Computed values

Formula & Symmetry & Method & EFG tensor eigenvalue Vzz for Ba [×10²¹ V/m²] & Quadrupole asymmetry parameter for barium & Unsigned quadrupole coupling constant (QCC) of Ba [MHz] & Highest zero-field quadrupole resonance frequency of the Ba nuclei [MHz] & EFG tensor eigenvalue Vzz for In [×10²¹ V/m²] & Quadrupole asymmetry parameter for indium \\
\hline
hexagonal Ba3InBi3 & P6_3/m, No. 176 & r²SCAN+rVV10 & 6.39 & 0.84 & 36.5 & 20.3 & 25.3 & 0.00 \\